Calculated properties

PBEsol on HSE06 geometries gives an O vacancy with added N (charge +5; 1.0 Å into the amorphous SiO2 from the interface; nearest its centre are N at 0.0 Å, O at 1.2 Å and O at 1.3 Å) in a stack of o-phase Hf0.5Zr0.5O2(100) on an amorphous SiO2 layer (remark: atoms' shifts narrowly missed their lab check; one small model of the interface; the alloy is an ordered stand-in; includes a wider rearrangement of the stack; atoms move off their sites; the passivant doesn't stay bonded at the defect) a defect-induced initial-state ΔE_B(O 1s) for one atom at a distance of 1.2 Å from the defect center of 3.75 eV, a defect-induced initial-state ΔE_B(O 1s) for one atom at a distance of 1.3 Å from the defect center of 4.39 eV, a defect-induced initial-state ΔE_B(Si 2p) for one atom at a distance of 2.5 Å from the defect center of 2.23 eV, an initial-state O 1s BE shift due to the defect for the atom with the lower of 2 distinct values 2.6 Å from its center of 1.04 eV, a defect-induced O 1s core-level binding energy shift (initial-state approximation, single atom at 2.6 Å from the defect centre, higher-valued of 2 groups there) of 1.66 eV and a defect-induced initial-state ΔE_B(O 1s) for one atom at a distance of 2.7 Å from the defect center of 1.21 eV.
PBEsol on HSE06 geometries predicts that interstitial O (charge -2; 2.7 Å into the amorphous HfO2 from the interface; nearest its centre are O at 0.0 Å, Hf at 2.1 Å and Hf at 2.1 Å) in a stack of amorphous HfO2 on an amorphous In3GaZn2O8 substrate (remark: atoms' shifts narrowly missed their lab check; one small model of the interface; includes a wider rearrangement of the stack; atoms move off their sites) has a defect-induced initial-state ΔE_B(O 1s) for one atom at a distance of 2.9 Å from the defect center of -0.22 eV, an initial-state O 1s BE shift due to the defect for the atom with the lower of 2 distinct values 3.0 Å from its center of -0.45 eV, a defect-induced O 1s core-level binding energy shift (initial-state approximation, single atom at 3.0 Å from the defect centre, higher-valued of 2 groups there) of -0.20 eV, a defect-induced initial-state ΔE_B(Hf 4f) for one atom at a distance of 3.2 Å from the defect center of -0.49 eV, a defect-induced initial-state ΔE_B(O 1s) for one atom at a distance of 3.3 Å from the defect center of -0.21 eV and a defect-induced initial-state ΔE_B(O 1s) for one atom at a distance of 3.5 Å from the defect center of -0.27 eV.